Calculated properties

1. amorphous SiOCN with 11% H (modelled as Si40O40N18C10H14), reaction Si-N + H2S → Si-SH + H-N of one molecule with one Si-N bond, at one 1.81 Å bond picked as typical, with the attacked Si bonded to 2 O and 2 N, and the leaving N to 3 Si at angles of 106° and 127° to the bond: rev-vdW-DF2 on r²SCAN+rVV10 geometries (remark: not checked against measurements; the glass is a bond-switching model) energy of the unreacted molecule adjacent to the bond vs. the isolated molecule and guest-free glass -0.35 eV
2. amorphous InGaZnO₄, In atom (bonded to 5 O; to 6 O without the defect; 2.81 Å from the defect) at an O vacancy with one H 2.6 Å away (charge -1; as H on metal; the missing O was bonded to 1 In, 1 Ga and 1 Zn; the metals nearest to the vacant site are In at 1.5 Å, Ga at 1.6 Å, Ga at 2.6 Å, Ga at 3.5 Å and Ga at 3.6 Å): HSE06 on r²SCAN geometries (remark: such values missed their lab check, which had only other elements; a learned potential made the glass; the structure isn't a minimum in HSE06; metals trap two of the electrons, and in HSE06 such forms are almost never as stable as charge +1) quadrupole coupling constant C_Q of ¹¹⁵In 327 MHz
3. H₃PO₄-facilitated water attack on cluster-modeled SiGe (SiH(GeH₃)₂-OH) with Si-O bond rupture in an aqueous medium, microsolvated by 3 extra waters, 1 mol/L etchant, associative route: r²SCAN-D4/SMD//B3LYP-D4 (remark: this method missed its lab check; in ωB97M-V/SMD it lies below a neighboring minimum, so is no barrier from that side) ΔG‡ of the second TS (Si–O scission with H transfer, 25 °C) measured from the separated reactants 61.3 kJ mol⁻¹
4. amorphous In-Ga oxide (In:Ga = 1:1), O atom (neighbours Ga at 1.84 Å (which has 4 O), Ga at 1.84 Å (4 O), In at 2.16 Å (6 O); 3.86 Å from the defect) at an O vacancy (charge 0; the missing O was bonded to 1 In and 2 Ga; nearest metals Ga at 1.4 Å, In at 1.9 Å, Ga at 2.2 Å, In at 3.6 Å and Ga at 3.7 Å), 1 eV broadening, energy scale calibrated to ZnO's measured peak: LAK with a full core hole on r²SCAN geometries (remark: such values missed their lab check; a learned potential made the glass) O K-edge XANES onset energy at σ = 0.25 Mb 532.19 eV, intensity-weighted mean energy of the O K-edge absorption (528–548 eV) 539.03 eV, O K-edge NEXAFS peak position (1st of 4) 533.7 eV, energy position of oxygen K-edge XANES peak 2 of 4 537.5 eV, energy position of peak 3 of 4 in the O K-edge absorption spectrum 542.0 eV, oxygen K-edge absorption peak energy (4th of 4 peaks) 546.1 eV
5. the aqueous cleavage of the Si-O bond of Si(OH)2-O in the ring Si(OH)2O(SiH2O)3 (a cluster model of SiO2) by H2PO4⁻, 3 further explicit waters, etchant at 1 mol/L, an alternative to the lowest path found, associative path: r²SCAN-D4/SMD//B3LYP-D4 (remark: this method missed its lab check) free energy of activation ΔG_act (25 °C, max. rise from reactants or any prior minimum) 64.3 kJ mol⁻¹
6. Sr-doped m-HfO₂ (P21/c, 6.25% cation substitution, 3.12% of O sites vacant for charge compensation, dopants filling successive cation planes normal to the polar-phase c axis), fully relaxed Hf₃₀Sr₂O₆₂ supercell: r2SCAN (remark: not checked against measurements) energy difference from the polar Pca2_1 phase, E − E(Pca2_1) -47.9 meV per formula unit
7. subsurface interstitial H under the Si-terminated ZrSi2(021) surface, axes c < a < b, 1.6 H atoms/nm², most stable site up to 2.58 Å deep: BEEF-vdW on rescaled rev-vdW-DF2 geometries (remark: the same calculation in rev-vdW-DF2 missed its lab check on pure metals) ΔE_abs for ½ H₂(g) → H(abs) (exothermic negative) 0.54 eV, energy relative to adsorbed H 0.94 eV
8. Ni adatom at a close-packed Rh(100) step: RPBE (remark: the same calculation in r2SCAN+rVV10 missed its lab check on barriers) upper-terrace diffusion barrier (hopping) 0.748 eV, E_a for hopping along the step foot 0.595 eV, E_hop for descent over the step (from the upper edge) 0.955 eV, ES barrier for descent by hopping, E_saddle(step) − E_saddle(terrace) 0.258 eV, step-down diffusion barrier via atomic exchange, relative to the upper-edge site 1.022 eV, saddle-point energy for step descent by exchange relative to the terrace-diffusion saddle point 0.325 eV
9. P-4m2 phase of Si₃Ge with lead substituted for 3.12% of its germanium atoms (3.8×10²⁰ dopants per cm³), ordered alloy, periodically repeated neutral dopants, lattice constants fixed at the undoped r2SCAN values, no SOC: TASK on r²SCAN geometries (remark: not checked against measurements) electron–dopant coupling strength (RMS matrix element × cell volume, Δk = 0.57 Å⁻¹, 0.21 eV from the CB edge) 24 eV Å³
10. WZ Al₀.₈₆B₀.₁₄N(0001) between (0001)-oriented ruthenium plates with no voltage across them, single-domain film of 8 cation layers, zigzag-chain ordering of the minority cation, hcp Ru coherently strained to the film: r²SCAN+rVV10 (remark: this method missed its lab check; an interface reacted; includes any change in the interface's bonding) change in electron barrier height on polarisation reversal (pointing away from the electrode minus towards it) -0.65 eV, effective screening length of the metal–ferroelectric interface -0.020 angstrom
11. InSb (space group F-43m, cubic), pure shear stress on the (111) plane in the [-1-12] direction: HSE06 on r²SCAN geometries (remark: the same calculation in r2SCAN missed its lab check) ideal shear strength (estimated at the r2SCAN peak strain) 5.19 GPa
12. cyclo[CH₂CH₂CH₂CH₂CH₂CH₂] adsorbed on Si-terminated C49-TiSi₂(021) (axes a < c < b): r²SCAN+rVV10//rev-vdW-DF2 (remark: the same calculation in rev-vdW-DF2 missed its lab check on binding energies) Gibbs free energy change on adsorption (harmonic) at 200 °C and 10 Pa 0.71 eV, Gibbs free energy change on adsorption (harmonic) at 300 °C and 10 Pa 0.93 eV, Gibbs free energy change on adsorption (harmonic) at 400 °C and 10 Pa 1.15 eV
13. single interstitial Pd atom in a-HfO₂, lowest-energy site per supercell, averaged over supercells: HSE06 on r²SCAN geometries (remark: not checked against measurements; a learned potential made the glass; an electronic state is unsure) charge-state transition level (0/-1) referenced to the VBM 4.66 eV
14. the aqueous cleavage of the B-O bond of [BF3-OSiH3]⁻ (a cluster model of borosilicate glass) by acid hydrolysis with H3O⁺, 3 further explicit waters, etchant at 1 mol/L, direct path with no adduct: B3LYP-D4/C-PCM (remark: this method missed its lab check) ΔG(lower → upper point) at T = 25 °C using the barrier-determining pair from ωB97M-V 110.5 kJ mol⁻¹
15. RuTi (space group Pm-3m), Au on Ti's site: r2SCAN partial charge on gold from Bader analysis -0.84 e, magnetic moment on the Au atom 0 Bohr magnetons, relaxation volume 2.5 Å3, nearest Au–Ru separation 2.76 angstrom, nearest Au–Ti separation 2.97 angstrom
16. diamond cubic Si, Cr–In defect pair (Crᵢ–In_{Si}), charge +1, spin 2, about Cs symmetry, nucleus: Si with 4 Si at 2.32 to 2.42 Å and 1 Cr at 2.52 Å, 2.52 Å from the atom with the most spin, mean of 2 alike: PBEsol on HSE06 geometries (remark: the isotropic part lacks core polarization) A_iso(²⁹Si) 4.91 MHz, silicon-29 dipolar hyperfine coupling constant (A∥ − A_iso)/2 1.28 MHz
17. OH-terminated anatase TiO₂(001) (4.7 terminal OH nm⁻²), Ti atom (in C8H19O3Ti; bonded to 3 O, and to 2 O of the surface) of the adsorbed product of the step O-Ti(OtBu)3* + H2O → O-Ti(OH)(OtBu)2* + tBuOH (earlier: Ti(OtBu)4 binds at O-H and loses OtBu as tBuOH), coverage 0.78 × 10¹⁴ cm⁻²: r²SCAN ΔSCF on r²SCAN+rVV10 geometries (remark: not checked against measurements; the real surface's full reconstruction is left out; the product may have lower forms; less sure for a transition metal in a compound) core-level Ti 2p3/2 binding-energy shift (relative to Ti bonded to 4 O in gaseous Ti(OtBu)4) 0.76 eV, initial-state part of the Ti 2p3/2 shift (relative to Ti bonded to 4 O in gaseous Ti(OtBu)4) 1.81 eV, final-state (screening) part of the Ti 2p3/2 shift (relative to Ti bonded to 4 O in gaseous Ti(OtBu)4) -1.05 eV
18. reactant-side complex (gas-phase ligand exchange, SnCl₂ + AlH(CH₃)₂ → SnHCl + Al(CH₃)₂Cl), multiplicity = 1: r²SCAN-D4//ωB97X-D3(BJ) (remark: not checked against measurements) relative enthalpy ΔH at 298 K (isolated reactants taken as zero) -88.3 kJ mol⁻¹
19. β-Si3N4(0001) with 6.0 NH2 and 6.0 NH per nm², reaction N-H* + N-Si(NH2)3* → (N)2Si(NH2)2* + NH3 (condensation; following N-H* + SiCl4 → N-SiCl3* + HCl and then N-SiCl3* + NH3 → N-SiCl2(NH2)* + HCl and then N-SiCl2(NH2)* + NH3 → N-SiCl(NH2)2* + HCl and then N-SiCl(NH2)2* + NH3 → N-Si(NH2)3* + HCl; the grafted Si is bonded to one NH of the surface), 1.50 nm² cell: HSE06-D3(BJ)//r²SCAN+rVV10 with a CCSD(T) cluster correction (remark: not checked against measurements; the by-product is still bonded) ΔE to the adsorbed products (before desorption) 1.71 eV
20. TiAlN₂ (space group I4₁/amd, tetragonal), vacancy-assisted Be migration, ordered-alloy cell, substitutional defect at N as a complex with a N monovacancy: PBEsol on r²SCAN geometries (remark: the same calculation in r2SCAN missed its lab check) extrinsic diffusion activation energy (fixed vacancy concentration) 1.61 eV
21. Al-site-doped AlAs (F-43m) with 6.8×10²⁰ Be atoms per cm³ (3.12% of that sublattice), neutral dopants in a periodic supercell, undoped r2SCAN lattice parameters: r2SCAN (remark: not checked against measurements) mean lattice strain Δa/a on cell relaxation -0.244 %, dopant-induced linear strain normalized to dopant density -3.58 Å3, computed energy gap change attributable purely to doping-induced lattice strain -0.011 eV
22. hydroxylated w-ZnO(0001) with a bridging OH coverage of 5.6 nm⁻², C atom (bonded to O and 2 C) of intact adsorbed hexafluoroacetylacetone (enol), coverage 0.92 × 10¹⁴ cm⁻²: HSE06 ΔSCF on r²SCAN+rVV10 geometries (remark: not checked against measurements; the slab has an unscreened polarization field; a bond of the surface opens) C 1s ΔBE (ref. C in gas-phase hfacH, bonded to O and 2 C, bonds to non-H atoms 1.23, 1.43 and 1.54 Å) -4.84 eV
23. α-cristobalite SiO2(101) with 4.9 single silanols per nm², band of the O-H stretch of weakly hydrogen-bonded OH bonded to Si (the higher in wavenumber of 2 such; 2 modes per cell) at the reacting site before the step O-H* + RuCp2 → O-Ru(C5H5)* + CpH, 1.6 nm² cell: r²SCAN+rVV10 (remark: not checked against measurements) integrated IR absorption intensity per cell, polarised along the surface normal 8.9 km/mol
24. P in the Σ17 (410)[001] symmetrical tilt grain boundary of fcc Cu, areal solute density 1.26 atoms/nm²: PBEsol (remark: the same calculation in r2SCAN missed its lab check) min. E_seg, E(most stable segregation site) − E(most stable site in bulk Cu) -0.72 eV
25. SiC (space group F-43m, cubic), Si-site Ta at the Si core of the 90° Lomer dislocation, Burgers vector 1/2⟨110⟩, line along ⟨110⟩, glide plane (001), core structure: 5/7 ring, one defect per 12.3 Å of line: r2SCAN (remark: this method missed its lab check in Si; the crystal between the cell's cores is strongly sheared) defect–dislocation interaction energy at defect charge q = +1, with attraction counted as positive 1.47 eV
26. Mo/o-HfO₂/Mo stack in short circuit ((001)-oriented Pca2_1 film, (110)-oriented metal), 8 cation planes thick, bcc Mo strained to fit the film, abrupt single-domain model, polarization counted from cubic fluorite, with 1 O removed for each outermost cation at its top interface, polarized toward the top interface, at the interface that the polarization points away from: r²SCAN+rVV10 (remark: not checked against measurements) areal density of contacts between oxygen in the film and molybdenum in the electrode 19.1 per nm², minimum O(film)–Mo(electrode) interatomic distance d_min 2.07 angstrom, average length of interfacial contacts between O atoms of the film and Mo atoms of the electrode 2.20 angstrom, areal density of contacts between hafnium in the film and molybdenum in the electrode 28.0 per nm², minimum Hf(film)–Mo(electrode) interatomic distance d_min 2.91 angstrom, average length of interfacial contacts between Hf atoms of the film and Mo atoms of the electrode 3.39 angstrom
27. single Sn atom adsorbed at an A-type, square-microfaceted step of Pd(111): transition-state theory on RPBE with PBEsol's prefactor (remark: the same calculation in r2SCAN+rVV10 missed its lab check on barriers; the slab's magnetism may be an artefact; the prefactor is assumed, and may be tenfold off) k_ex,down per path (T = 25 °C) 8.8e+07 s⁻¹, k_ex,down per path (T = 100 °C) 6.4e+08 s⁻¹, k_ex,down per path (T = 250 °C) 6.2e+09 s⁻¹, k_ex,down per path (T = 400 °C) 2.2e+10 s⁻¹
28. silicon at the Σ5 (001) twist grain boundary in face-centered cubic aluminum, area per solute atom of 0.80 nm²: PBEsol (remark: only its sign in r2SCAN was checked against measurements) Rice-Wang ΔW_sep per solute, most favorable free-surface site on either side of the fracture (< 0 embrittling) 0.11 eV
29. a single Co adatom on Mo(110) with Ti in a quarter of its top layer: r²SCAN+rVV10 (remark: this method missed its lab check on metal adatoms; functionals disagree on its spin; the added element's arrangement is assumed) adsorption energy relative to the free atom (negative = bound) -4.307 eV
30. bixbyite In2O3 (space group Ia-3), Al on In's site next to Mo on In's site, charge +1, spin 1, on the In site with 6 O at a mean 2.18 Å and the In site with 6 O at a mean 2.19 Å, about C1 symmetry, nucleus: In with 6 O at 2.11 to 2.28 Å, 3.37 Å from the atom with the most spin: DD-PBE0 on HSE06 geometries (remark: the isotropic part lacks core polarization) A_iso(¹¹⁵In) 70.9 MHz, ¹¹⁵In dipolar hyperfine coupling T (A∥ = A_iso + 2T) 1.14 MHz
31. interstitial O near the interface of SiO2 on the polar faces of 4H-SiC, 0.6 Å into the amorphous SiO2 from interface 2, the C face, (000-1), of 4H-SiC against SiO2, bonded to 2 Si at charge 0, bonded to 2 Si at charge -2: r2SCAN (remark: one site in one model; includes a wider rearrangement of the stack; its rebonding leaves an atom further out short of a bond; the defect moves or rebonds away from this site; not converged with the cell's size; the same calculation in HSE06 missed its lab check) effective Hubbard correlation energy U of the defect at charge -1 -0.27 eV
32. F at the coincidence interface of Cu(111) with Ti(0001), one solute atom per 0.66 nm², matched at 4:3 surface cells, rotated by 30°, Ti strained by -0.6% and -0.6%: RPBE (remark: the same calculation in r2SCAN missed its lab check; an idealized interface, with no sites tried inside the Ti; the conductor would break within itself first) change in ideal work of separation per segregant atom, Rice-Wang thermodynamic model, segregant on the Cu fracture surface (negative if embrittling) 0.05 eV